ordered Cd₀.₂₅Hg₀.₇₅Te [#121] (under +6.75% shear between [001] and [110]) was studied in optPBE-vdW, where its lowest optical-branch frequency at the BZ center (negative for an imaginary mode) equals 11.66 1/cm.